Calculated properties

(101) surface of α-cristobalite SiO2 with a single-silanol density of 4.9 nm⁻², etch step (*O)2SiF2 + CHF3(g) → (*O)SiF3 + *OCHF2 (CHF3 breaking the Si-O back bond; once the site has reacted with 1 HF), simulation box with 1.63 nm² in-plane area by rev-vdW-DF2//r2SCAN+rVV10 (remark: r2SCAN+rVV10 missed its lab check on barriers) => reaction barrier measured from the adsorbed initial state 2.25 eV, transition state energy ETS referenced to the free reactants 2.01 eV, activation energy of the reverse reaction 1.97 eV, effective activation energy Ea,eff (greatest rise from any state to any later state) 2.25 eV
orthorhombic AuTlSb (Pna21), r2SCAN-optimized geometry with lattice parameters c < a < b by r2SCAN meta-GGA (remark: without dispersion, so weakly bound layers or chains may lie too far apart) => a-axis ρ₀λ figure of merit in the constant-mean-free-path approximation 96.6 ×10⁻¹⁶ Ω m², ρλ along the b axis at constant λ 45.7 ×10⁻¹⁶ Ω m², ρ₀λ product along c (constant mean free path approximation) 79.0 ×10⁻¹⁶ Ω m², product of bulk resistivity and electron mean free path ρ0λ (constant λ, conductivity averaged over directions) 66.8 ×10⁻¹⁶ Ω m²
Ti on Ag(110) in pseudomorphic registry by rev-vdW-DF2 (remark: the same calculation in r2SCAN+rVV10 missed its lab check on wetting) => formation energy per atom of monolayer 1 relative to the unstrained bulk metal (negative = wetting) 1.02 eV, formation energy per atom of monolayer 2 relative to the unstrained bulk metal 0.06 eV, formation energy per atom of monolayer 3 relative to the unstrained bulk metal -0.31 eV, first-monolayer wetting energy per unit area relative to the bulk metal (negative = wetting) 1.37 J/m2, adsorption energy per atom of the first monolayer, free-atom reference (positive = exothermic) 4.36 eV, energy cost per atom of placing the first monolayer in the second layer, with the substrate's top layer above it -0.57 eV
gaseous ZrOI2, name: diiodooxozirconium by CCSD(T)//ωB97X-D3(BJ) (remark: not checked against measurements; probably a little low, as the bonds to iodine come out too short) => vertical electron affinity 2.05 eV, vertical electron detachment energy of the anion 2.27 eV
p(2×1)-O/Mo(110) (0.5 ML, threefold hollow), C atom (in C2H6N; bonded to 3 H and N; one of 2 alike) of reacted ZrCp(NMe2)3 (split into C9H17N2Zr (on Mo and O) and C2H6N (on Mo)), 0.89 nm⁻² coverage by r2SCAN on r2SCAN+rVV10 geometries (remark: other products may be lower) => Q_Bader of C (ground state) 0.37 e, q_Bader(C) with the core hole (hole charge included) -0.75 e, increase in the adsorbate's Bader electron population with the core hole (an overestimate of the charge transfer) 0.51, initial-state C 1s CLS range over like atoms (max − min) 0.14 eV
reaction Sc(CH3NCH2)(N(CH3)2)* → Sc(N(CH3)2)* + CH3NCH2* on Al/Sc-terminated Al3Sc(111) by harmonic transition-state theory on r2SCAN+rVV10//rev-vdW-DF2 (remark: the same calculation in rev-vdW-DF2 missed its lab check on barriers) => log10 of the forward rate coefficient in s⁻¹ at 200 °C 0.8, log10 of the forward rate coefficient in s⁻¹ at 300 °C 2.9, log10 of the forward rate coefficient in s⁻¹ at 400 °C 4.3, log10 kb (s⁻¹ per site, unit coverages) at 300 °C 4.6
amorphous In-Zn oxide (In:Zn = 1:3), O atom (bonded to 2 In and 2 Zn; to 3 In and 1 Zn without the defect; 2.17 Å from the defect) at an O vacancy holding one H (charge -1; as H on metal; the missing O was bonded to 3 In and 1 Zn; nearest metals In at 1.7 Å, Zn at 2.0 Å, Zn at 2.2 Å, Zn at 2.7 Å and Zn at 3.0 Å) by r2SCAN meta-GGA (remark: not checked against measurements; a learned potential made the glass; it may ionize in a larger cell; metals trap two of the electrons, and in HSE06 such forms are almost never as stable as charge +1; without the cell's charged background, about 0.2 eV higher per unit of positive charge; with the core hole its sign may differ) => initial-state O 1s core-level binding energy shift relative to the O average in the defect-free film 0.11 eV, initial-state chemical shift of the O 1s XPS binding energy from the same atom's defect-free value 0.24 eV
the reaction WCl6* → WCl5* + Cl* on Si-terminated tetragonal WSi2(112) by rev-vdW-DF2 (remark: the barrier may be too low, as DFT didn't follow the whole path) => TS W···Cl distance (bond cleavage) 3.24 Å, magnitude of the imaginary vibrational wavenumber at the saddle point, slab kept rigid 20 1/cm, net Bader charge of the adsorbate at the transition state -1.31 e, change in forward activation energy on including zero-point energy -0.01 eV
clean Si(001)-2×1 with rebonded SB steps, reaction BH3(g) → BH2* + H* (dissociative adsorption) at the two atoms of the upper terrace's last dimer (bare Si and bare Si), 4.73 nm² cell by r2SCAN+rVV10 (remark: the steps were kept buckled, though a level form with spins is lower in some methods) => zero-point correction to Ea from the adsorbed state -0.05 eV, ZPE correction to the apparent activation barrier, measured from the separated reactants 0.06 eV, ZPE correction to the adsorption energy of the unreacted adsorbed state 0.11 eV, zero-point correction to ΔE_rxn, from the separated reactants to the product 0.07 eV
BCl3 on the bare surface of amorphous InGaZnO4, molecular adsorption, coverage 0.86 nm⁻² by r2SCAN+rVV10 (remark: not checked against measurements; partly dissociated, with a bond stretched by over 18%; one small patch, and a learned potential made the glass; at best metastable, as a reacted form is lower in r2SCAN+rVV10) => Ead (negative values indicate attraction to the surface) -2.34 eV
a-HfO2 slab with 6.7 surface OH per nm², tricarbonyl(trimethylenemethane)ruthenium adsorbed on a full inhibitor layer of (dimethylamino)trimethylsilane (bound by SiMe3(NMe2) + H* → SiC3H9* + C2H7N; 2.5 per nm²), 1.19 nm² of surface per supercell by transition-state theory on r2SCAN+rVV10 (remark: not checked against measurements; one patch of a glass that a learned potential made; with estimated vibrations) => Arrhenius activation energy of molecular desorption at 250 °C 0.61 eV, log10 of the prefactor of molecular desorption in s⁻¹ at 250 °C 17.6, decadic logarithm of the molecular desorption rate constant in s⁻¹ at 150 °C 10.3, decadic logarithm of the molecular desorption rate constant in s⁻¹ at 250 °C 11.7, decadic logarithm of the molecular desorption rate constant in s⁻¹ at 350 °C 12.6
bixbyite diindium trioxide (Ia-3), magnesium–vacancy defect pair (Mg_In–V_O), charge +2, spin 1/2, on the In site with 6 O at a mean 2.19 Å, about C1 symmetry, nucleus: In with 6 O at 2.11 to 2.27 Å, 2.27 Å from the atom with the most spin by HSE06 hybrid DFT (remark: the isotropic part lacks core polarization) => ¹¹⁵In HFC tensor principal value closest to zero -59.2 MHz, indium-115 hyperfine tensor eigenvalue with the second-largest absolute value -60.3 MHz, largest-magnitude principal component of the indium-115 hyperfine interaction -65.3 MHz
β-Si3N4(0001) with 6.0 NH2 and 6.0 NH per nm², adsorbed product of the step N-H* + Ta(NMe2)5 → N-Ta(NMe2)4* + HNMe2, coverage 0.67 per nm² by r2SCAN on r2SCAN+rVV10 geometries (remark: the product may have lower forms) => E_vac(with adsorbate) − E_vac(without adsorbate) 0.21 eV
clean ruthenium (0001) surface, reaction PhCOOH → C7H5O2* + H* (by C-H scission; PhCOOH = benzoic acid), 1.01 nm² periodic slab, gas held at 10 Pa by transition-state theory on r2SCAN+rVV10 (remark: this method missed its lab check on sticking probabilities; assumes that the H is carried off; with estimated vibrations) => log10 of the site-normalised net rate (s⁻¹) at 150 °C, parallel reactions not considered 4.1, log10 of the site-normalised net rate (s⁻¹) at 250 °C, parallel reactions not considered 4.3, log10 of the site-normalised net rate (s⁻¹) at 350 °C, parallel reactions not considered 4.3, log10 of the site-normalised net rate (s⁻¹) at 450 °C, parallel reactions not considered 4.2
TiCl4 on the bare InAs(110) surface, molecular adsorption, coverage 0.64 nm⁻² by RPBE-D3//r2SCAN+rVV10 (remark: the same calculation in r2SCAN+rVV10 missed its lab check) => Ead (negative values indicate attraction to the surface) -0.84 eV
HfO2/SiO2 on Si(110), Si dangling bond (backed by three Si, a centre of the Pb family) (charge -1; 0.6 Å into the Si from the Si/SiO2 interface at the channel's lower face; nearest its centre are Si at 0.0 Å, Si at 2.3 Å and Si at 2.3 Å) in a stack by PBEsol on HSE06 geometries (remark: atoms' shifts narrowly missed their lab check; one small model of the interface) => defect-induced initial-state Si 2p CLS of a single atom at 3.9 Å from the centre of the defect -0.24 eV, defect-induced initial-state O 1s CLS of a single atom at 4.0 Å from the centre of the defect -0.28 eV, defect-induced initial-state Si 2p CLS of a single atom at 4.0 Å from the centre of the defect -0.33 eV
Sb-doped InGaZnO4 (R3m, 6.25% of Ga sites, 7.7×10²⁰ cm⁻³), Ga/Zn layer-ordered crystal, periodic neutral dopants, pristine r2SCAN cell, no SOC by TASK on r2SCAN geometries (remark: not checked against measurements) => calculated ⟨E⟩ − Ev of the impurity band in the bandgap 1.91 eV, calculated lower edge of the impurity band (IB) in the bandgap relative to EV 1.71 eV, calculated E_max(in-gap impurity band) − Ev 1.96 eV, occupied fraction of the impurity-derived gap states 100 %, fraction of the in-gap impurity band localized on Sb 32 %, proportion of the impurity-induced gap states on the antimony atom's nearest neighbours 49 %
Si,C-codoped wurtzite AlN with 8.33% of the cation sites occupied by Si and 8.33% of the anion sites by C, cell and ions relaxed to zero stress, single Al44Si4C4N44 SQS cell by HSE06 hybrid DFT (remark: the same calculation in r2SCAN+rVV10 missed its lab check) => thickness-mode electromechanical coupling coefficient kt² 7.0 %
gaseous YCl2(NHMe) by PBE0-D3(BJ) => interatomic distance between the central yttrium atom and the chlorine atom of the ligand 2.464 Å, interatomic distance between the central yttrium atom and the nitrogen atom of the ligand 2.091 Å, intrinsic atomic orbital (IAO) charge of the central Y atom 1.30 e, net Bader charge on the Y center 2.13 e
amorphous In-Ga-Zn-O (In:Ga:Zn = 5:1:6), In atom (bonded to 5 O; 3.13 Å from the defect) at interstitial H (charge +1; as a hydroxyl; nearest metals Zn at 2.5 Å, In at 2.6 Å, In at 2.7 Å, In at 3.1 Å and Ga at 3.2 Å) by r2SCAN meta-GGA (remark: such values missed their lab check, which had only other elements; a learned potential made the glass) => QCC C_Q for In-115 146 MHz, EFG asymmetry parameter η 0.45
amorphous Ta2O5 with 4.7 OH per nm², trimethoxy(propyl)silane adsorbed, 1.27 nm² cell by HSE06-D3(BJ)//r2SCAN+rVV10 (remark: not checked against measurements; one patch of a glass that a learned potential made; the slab has a lower form) => molecular ΔE_ads (negative for binding) -1.70 eV
bare Cu(100) substrate, ordered monolayer of the alkyne C20H38 (R-C≡CH → RCC* + ½ H2, R = octadecyl), 5.26 × 10¹⁴ molecules/cm², 2 per cell by rev-vdW-DF2 (remark: this kind of calculation missed its lab check; such changes were mostly too negative) => work-function modification Δϕ due to the coating -2.03 eV
an O vacancy near the interface of amorphous Al2O3 on amorphous InGa3Zn2O8, 2.8 Å into the amorphous InGa3Zn2O8 from interface 2, at a site bonded to 3 Ga + 1 Zn by HSE06 hybrid DFT (remark: one site in one model; a metastable level; the glass itself may hold the carrier; this method missed its lab check) => (+1/0) charge transition level above the VBM of amorphous InGa3Zn2O8 2.41 eV, (+1/0) charge transition level below the CBM of amorphous InGa3Zn2O8 0.45 eV, (+1/0) charge transition level above the VBM of amorphous Al2O3 2.02 eV, (+1/0) charge transition level below the CBM of amorphous Al2O3 3.42 eV
corundum (aluminum(III) oxide), aluminum-site rhodium, overall spin moment 0 μB when the defect charge is 0, 1 μB when it is -1 by HSE06 hybrid DFT (remark: from an extrapolated curve; such barriers missed their lab check, and real ones can be far lower) => classical electron trapping barrier from configuration-coordinate potential energy curves, defect charge 0 before capture 0.22 eV